DFT results

1. Ba1 O4 Rb2 Zn2 [C2/m]: DFT (r2SCAN) absolute value of the nuclear quadrupole coupling constant of barium 119 MHz, highest NQR transition frequency for Ba 68.2 MHz, Vzz(Zn) -12.7 ×10²¹ V/m², asymmetry parameter η of the Zn EFG tensor 0.27, absolute value of the nuclear quadrupole coupling constant of zinc 37.4 MHz, highest NQR transition frequency for Zn 11.1 MHz